crystal; symmetry; system; method; E_bind (single O interstitial) [eV]; partial atomic volume of a single added O atom [Å³]; M_tot(host cell + one O atom) − M_tot(host cell) [μ_B]
Hf5TiC5; C2/m, #12; O at an interstitial site; DFT (r2SCAN); 6.40; -1.0; 0.00